First-principles data

We ran r²SCAN with semicore states on an O atom (bonded to 2 Ga and 1 Zn at 1.84 to 2.02 Å) in Ga-Zn-O in the amorphous phase (Ga:Zn at. ratio 1:2) (quenched structure 6, no defects) (remark: such values missed their lab check; a learned potential made the glass) and found that its quadrupole coupling C_Q of ¹⁷O is 4.34 MHz. We ran LAK on r²SCAN geometries on an O atom (bonded to 4 In; 3.31 Å from the defect) at interstitial H (charge -1; as a hydroxyl; nearest metals Ga at 2.4 Å, In at 2.5 Å, In at 2.6 Å, In at 2.6 Å and In at 2.9 Å) in In-Ga-O in the amorphous phase (In:Ga at. ratio 2:1) (remark: such values missed their lab check; a learned potential made the glass; it may ionize in a larger cell; metals trap two of the electrons, and in HSE06 such forms are almost never as stable as charge +1; the sign means little, as η is near 1) and found that its quadrupole coupling C_Q of ¹⁷O is -2.77 MHz. When an O atom (bonded to 1 In and 4 Zn; to 1 In and 3 Zn without the defect; 2.85 Å from the defect) at an O vacancy (charge +2; the missing O was bonded to 1 In and 3 Zn; nearest metals Zn at 1.9 Å, Zn at 2.3 Å, In at 2.3 Å, Zn at 2.6 Å and Zn at 2.9 Å) in In-Zn-O in the amorphous phase (In:Zn at. ratio 1:2) is calculated with HSE06 on r²SCAN geometries (remark: such values missed their lab check; a learned potential made the glass; the sign means little, as η is near 1), the quadrupole coupling C_Q of ¹⁷O is 2.54 MHz. We ran HSE06 on r²SCAN geometries on an O atom (bonded to 1 In, 2 Ga and 1 Zn; 3.36 Å from the defect) at an O vacancy with one H 2.3 Å away (charge +1; as H on metal; the missing O was bonded to 1 In, 1 Ga and 2 Zn; the metals nearest to the vacant site are Ga at 2.0 Å, Zn at 2.2 Å, Zn at 2.4 Å, In at 3.0 Å and Ga at 3.1 Å) in amorphous InGaZnO4 (a-InGaZnO4) (remark: such values missed their lab check; a learned potential made the glass; the sign means little, as η is near 1) and found that its quadrupole coupling C_Q of ¹⁷O is 2.06 MHz.